We ran harmonic transition-state theory on optB88-vdW//rev-vdW-DF2 on the reaction RuCp2* → Ru(cyclo[CCHCHCHCH])(Cp)* + H* on Ru(10-15) precovered with 11.8 H per nm² (1.69 nm² of surface per periodic cell) (remark: the same calculation in rev-vdW-DF2 missed its lab check on clean surfaces' barriers; an adsorbate's ring lies on the surface, and has nearly left its metal; may be too fast, as any rise to the separated fragments isn't counted) and found that its log10 of the forward rate constant in s⁻¹ at 200 °C is 8.6, its log10 of the forward rate constant in s⁻¹ at 300 °C is 9.4 and its log10 of the forward rate constant in s⁻¹ at 400 °C is 10.0.